Crystal, Symmetry, Method, Effective mass of electrons [m₀]
C6H6O4, No. 4, DFT (LDA), 2.67